* bare monoclinic HfO2(-111), ordered monolayer of the amine C6H7N (R-NH2 → RNH2*, R = phenyl), 2.29 molecules per nm², 1 per cell: rev-vdW-DF2 average number of molecule–surface bonds 1 per molecule, N–Hf adsorption bond length (N of the molecule, Hf of the surface) 2.41 Å